crystal & space group & case & method & remark & result & observed \\
\hline
triclinic Hf1 Pb1 Rb2 Se4 & P1 & - & r²SCAN & doubtful & directionally averaged hole effective mass (harmonic mean) 0.820 m_e & - \\
orthorhombic Al1 Mn1 Ni1 Rh1 & Pmmm & - & PBEsol & - & orbital moment of the most magnetic element 0.016 Bohr magnetons; G$_{H}$ 74.24 GPa; Hill-averaged Young's modulus 197.2 GPa; Poisson's ratio (Voigt–Reuss–Hill average) 0.328; longitudinal wave velocity of the polycrystalline aggregate 6.015 km s⁻¹; isotropic aggregate V$_{S}$ 3.043 km s⁻¹ & - \\
tetragonal Cr3 N1 Ni1 & P-4m2 & - & SevenNet-l3i5 (machine-learned potential) & doubtful & mean atomic volume 10.6 Å3/atom & - \\
cubic Cu1 Ni2 Sn1 & F-43m & - & PBEsol & - & calculated E$_{gap}$ 0.00 eV & - \\
cubic Lu1 Ru1 Zn4 & F-43m & - & HSE06 & - & longitudinal wave velocity of the polycrystalline aggregate 4.702 km s⁻¹; isotropic aggregate V$_{S}$ 2.709 km s⁻¹; Debye temperature from elastic constants 360.9 K & - \\
monoclinic ordered InSn$_{0.5}$Ge$_{0.5}$Se$_{2}$ & P2/m & - & SOGGA & - & mean atomic volume 23.8 Å3/atom & - \\
rhombohedral Al1 Na1 S2 & R-3m & - & PET-OMat-S (machine-learned potential) & - & lowest zone-center optical phonon frequency (negative if imaginary) -111.3 cm⁻¹ & - \\
rhombohedral Cu3 Hf2 Ni3 & R32 & - & MACE-MPA-0 (machine-learned potential) & without LO-TO splitting & highest phonon wavenumber at q = 0 (without LO–TO splitting) 266 cm⁻¹ & - \\
monoclinic F6 N1 O2 P1 & C2/m & +2% equibiaxial strain in (001) & B1WC & - & calculated smallest valence-to-conduction band gap at the same k-point 5.370 eV & - \\
tetragonal Cd1 Pb2 S3 & I4/mmm & - & PBE0-1/3+SOC & - & calculated smallest valence-to-conduction band gap at the same k-point 1.887 eV & - \\
tetragonal Cr1 O12 W3 & I4mm & lattice parameters set to W$_{3}$MoO$_{12}$ values & r²SCAN & - & calculated E$_{gap}$ 0.00 eV & - \\
monoclinic Mo4 S1 Te9 V1 & Cm & - & r2SCAN+rVV10 & - & ρ$_{calc}$ 7.021 g/cm³; mean nearest-neighbour distance 2.624 Å; cell length a 23.34 Å; lattice parameter b 3.478 Å; cell parameter along the c axis 9.431 Å; interaxial angle β in the conventional cell 93.54 ° & - \\
monoclinic Hf2 O8 Si1 Ti1 & P2/m & - & PBEsol & - & directionally averaged hole effective mass (harmonic mean) 1.878 m_e & - \\
orthorhombic C1 Li1 N1 & Pnma & shear strain of +1.2% between the [001] and [010] directions & PET-MAD-S 1.6 (machine-learned potential) & - & strain energy E$_{s}$ 0.053 meV atom⁻¹; shear stress τ 0.017 GPa & - \\
trigonal Cl6 Mn2 Pb1 & P-31m & +1% [0001] uniaxial strain & HSE06 & - & total magnetic moment per atom 1.11 μ_B/atom & - \\
Ni3Sn & Fm-3m & at 16 GPa & optB88-vdW & - & DOS near E$_{F}$ (about ±0.2 eV) 0.631 states/eV per atom; avg. Fermi velocity v$_{F}$ 5.115 10⁵ m/s & - \\
trigonal ordered Hg$_{0.25}$Mg$_{0.75}$Se$_{0.75}$Te$_{0.25}$ & P3m1 & - & PET-OMat-S (machine-learned potential) & - & lowest zone-center optical phonon frequency (negative if imaginary) 24.52 cm⁻¹ & - \\
monoclinic ordered AlSe$_{0.5}$S$_{0.5}$ & P2/m & - & GW (G₀W₀@r2SCAN) & - & calculated E$_{gap}$ 2.86 eV & - \\
La4InGaN2 & P-6m2 & - & MACE-MPA-0 (machine-learned potential) & - & G$_{H}$ 20.17 GPa; Hill-averaged Young's modulus 53.46 GPa; elastic stiffness constant C$_{11}$ 71.04 GPa; elastic stiffness constant C$_{12}$ 39.24 GPa; elastic stiffness constant C$_{13}$ 37.73 GPa; elastic stiffness constant C$_{33}$ 89.52 GPa & - \\
tetragonal Au4 V1 & I4/m & ↑↑ spin arrangement & PBEsol & - & total magnetic moment per atom 0.34 μ_B/atom & Au4 V1 (I4/m): saturation moment per atom 0.2 μB (approximate, one of several experimental values) \\
Mn4Pd8MgZnBi2 & C2/m & - & HISS & - & calculated E$_{gap}$ 0.00 eV & - \\
orthorhombic ordered Zn$_{0.5}$Cd$_{0.5}$S$_{0.5}$Se$_{0.25}$Te$_{0.25}$ & Fmm2 & - & PBE0 & - & calculated E$_{gap}$ 2.40 eV & - \\
tetragonal Ag1 Cu3 Mo2 Nb2 & P4mm & - & LDA & doubtful: it includes the strain energy of another functional's geometry & formation energy per atom 0.27 eV atom⁻¹ & - \\
orthorhombic ordered In$_{0.75}$Al$_{0.25}$Sb & Amm2 & - & r2SCAN+rVV10 & doubtful: it includes the strain energy of another functional's geometry & configurational energy (I-42m ordering taken as zero) 7.693 meV atom⁻¹ & - \\